DFT results

According to r2SCAN, the (11-4) surface of Sc3MgIn2 (space group C2/m) (ending in Sc3MgIn2 over Sc3MgIn2) has a tensile surface stress averaged over directions of 0.9 N/m.
According to r2SCAN+rVV10 with HSE06 band edges, a vacant selenium site in orthorhombic antimony(III) selenide (space group No. 62) (Wyckoff position 4c at (0.24, 0.25, 0.23), growth conditions giving the defect its lowest formation energy) (remark: further charges may be stable; The perfect crystal gains by a distortion that a defect or a carrier set off in another calculation, so it is probably unstable at 0 K, and these numbers are for the undistorted form; From another starting structure this defect rearranged the whole cell, so a lower form exists, its energies are upper limits, and its levels may be wrong) has a formation energy with Fermi level in mid gap of 0.38 eV.